Li12Zr4Nb4Te7SeO48 (P1)
functional: r2SCANh
formation enthalpy: -2.12 eV per atom

wolframite-type MgMoO$_4$ (P2/c)
functional: r2SCAN+rVV10
formation enthalpy: -2.53 eV per atom
experiment: MgMoO4 (C2/m): formation enthalpy -2.466 eV/atom (298 K, EMF)

cubic YbHf$_7$O$_6$N$_6$ (Pa$\bar{3}$)
functional: r2SCAN
formation enthalpy: -2.74 eV per atom

monoclinic Lu$_2$CoMnO$_6$ (P2$_1$/c)
functional: HSE06
formation enthalpy: -2.68 eV per atom

hexagonal ordered GaSb$_{0.75}$As$_{0.25}$ (P6$_3$mc)
functional: r2SCAN+rVV10
formation enthalpy: -0.23 eV per atom

cubic Ru$_3$RhSi$_4$ (Im$\bar{3}$m)
functional: r2SCAN
formation enthalpy: -0.59 eV per atom

ScTe2 (Pa-3)
functional: r2SCAN+rVV10
formation enthalpy: -1.01 eV per atom

Mn2Au2OS3 (P3m1)
functional: r2SCAN
formation enthalpy: -0.74 eV per atom

orthorhombic SrHg$_2$In (Cmcm)
functional: r2SCAN+rVV10
formation enthalpy: -0.49 eV per atom

Ac2CuGa3 (P6/mmm)
functional: r2SCAN
formation enthalpy: -0.58 eV per atom

Re7CN2 (P-6m2)
functional: r2SCAN
formation enthalpy: -0.09 eV per atom

double perovskite Sr$_2$LuNbO$_6$
functional: r2SCAN
formation enthalpy: -3.40 eV per atom